DFT results

crystal & symmetry & case & method & result \\
\hline
La5AgPb3 & P63/mcm & Ba substituting for La (14-fold site), 1 in 20 & DFT-PBEsol & mean density of states in a window of roughly ±0.4 eV centred on E_F 0.999 states/eV per atom \\
Pb3Mg2S4Se (11-20) surface & R-3m, no. 166 & 6.0 Å thick & LAK & calculated E_g 0.57 eV \\
SnRbCl2I & P21/m, no. 11 & - & DFT-HSE06 & formation energy per atom -1.35 eV per atom \\
MoNbS4 & Pmmn, no. 59 & - & r2SCAN+D3(BJ) & mean density of states in a window of roughly ±0.4 eV centred on E_F 0.481 states/eV per atom \\